Calculations on an N atom (in C6H15HfN2; bonded to 2 C and Hf) of the adsorbed product of the step O-Hf(NEtMe)3* → O-Hf(NEtMe)(NMeCHMe)* + HNEtMe (earlier: Hf(NEtMe)4 binds at O-H and loses NEtMe as HNEtMe) on silanol-terminated SiO2 (α-cristobalite, (101) face) with 4.9 single ≡Si–OH sites per nm² (coverage 0.61 per nm²) with r2SCAN+rVV10 (remark: the product may have lower forms) yield a smallest bonded N–C distance of 1.43 Å, a longest N–C bond length of 1.47 Å, a length of the N–Hf bond of 1.94 Å and a vertical position with respect to the top non-H surface atom prior to adsorption of 2.8 Å.
Calculations on an N atom (in C9H24HfN3; bonded to 2 C and Hf) of the adsorbed product of the step O-H* + Hf(NEtMe)4 → O-Hf(NEtMe)3* + HNEtMe on hydroxylated m-HfO2(-111) slab with 2.3 singly coordinated and 2.3 bridge-bonded OH groups per nm² of surface (coverage 0.76 per nm²) with r2SCAN+rVV10 (remark: the product may have lower forms) yield a smallest bonded N–C distance of 1.45 Å, a longest N–C bond length of 1.46 Å, a length of the N–Hf bond of 2.06 Å and a vertical position with respect to the top non-H surface atom prior to adsorption of 2.9 Å.
Calculations on an N atom (in C6H18N3Si; bonded to 2 C and Si, and to Zn of the surface) of reacted SiH(NMe2)3 (split into C6H18N3Si (on O and Zn) and H (on Ga)) on bare a-InGaZnO4 surface (coverage 0.86 per nm²) with r2SCAN+rVV10 (remark: one small patch, and a learned potential made the glass; other products may be lower) yield a smallest bonded N–C distance of 1.48 Å, a longest N–C bond length of 1.49 Å, a length of the N–Si bond of 1.86 Å, a nitrogen–zinc bond distance to the surface of 2.10 Å and a vertical position with respect to the top non-H surface atom prior to adsorption of 0.5 Å.